DFT results

- ZrAu2AsP (No. 25): r2SCAN+rVV10 formation energy -0.5 eV per atom
- Cu3O2(BO3) (No. 14): r2SCAN+U gain of the lowest order found, collinear or not, over the try's own 0.0 meV per magnetic atom, gain of a non-collinear order with the crystal held 0.0 meV per magnetic atom, gain of a non-collinear order over the lowest collinear one 0.0 meV per magnetic atom, gain of a non-coplanar order over the lowest flat or collinear one 0.0 meV per magnetic atom, lead of the lowest order, collinear or not, over parallel spins 9 meV per magnetic atom, magnetisation with spins free to turn 0.00 T
- ErY3Cu4Ge4 (No. 186): r2SCAN+rVV10 density 7.29 g/cm³, energy above competing phases 3 meV/atom, states at Fermi level 0.16 per eV per atom
- barium sulfate (No. 63): DFT-r2SCAN formation energy -2.4 eV per atom [measured: BaSO4 (barite, Pnma): formation enthalpy -1465 kJ/mol (298 K)]
- θ-alumina, without spin polarization: r2SCAN+rVV10 density 3.63 g/cm³, cohesive energy 6.55 eV/atom [measured: Al2O3 (phase not stated): cohesive energy 728.32 kcal/mol, or 6.3166 eV per atom (0 K); Al2O3 (θ, C2/m): density 3600 kg/m³ (approximate value)]
- RuOs2O6 (No. 136): DFT-r2SCAN density 10.08 g/cm³, energy above competing phases -2 meV/atom, cohesive energy 5.52 eV/atom, states at Fermi level 0.38 per eV per atom
- NiIr7 (No. 225): DFT-r2SCAN largest atomic moment 1.15 μB, magnetisation 0.27 T, size of the spin polarisation at Fermi level 12 %, lead of parallel spins over the best other order 200 meV per magnetic atom
- Bi2NiSiS6 (No. 2): r2SCAN+rVV10 volume 23 Å³ per atom
- Nd2CoMnO6 (No. 12): r2SCAN+U volume 12 Å³ per atom
- Ti2Nb3C (C2): DFT-r2SCAN density 6.87 g/cm³, energy above competing phases 20 meV/atom, cohesive energy 6.40 eV/atom
- Ba3Mn3Hg2As3 (No. 129): DFT-r2SCAN formation energy -0.8 eV per atom
- AgScMoO5 (Pna21): DFT-r2SCAN density 4.24 g/cm³, energy above competing phases 77 meV/atom, cohesive energy 5.59 eV/atom
- zinc-blende GaAs (F-43m): a fit to the RPA's screening (on r2SCAN's bands) inverse range of the screening 1.20 Å⁻¹
- TlCaCd4O(OH)6F5 (No. 6): r2SCAN+rVV10 formation energy -1.8 eV per atom
- V3Cr2GaSn2 (No. 87), double counting: fixed, bands: pbesol, kelvin: 600: PBEsol+DMFT at 600 K with a fixed double counting, paramagnetic paramagnet's gap by DMFT 0.0 eV, paramagnet's largest lasting local moment along one axis by DMFT 2.76 μB, largest instantaneous local moment along one axis by DMFT 3.30 μB
- LaCoInO5 (No. 148): r2SCAN+U density 6.79 g/cm³, energy above competing phases 58 meV/atom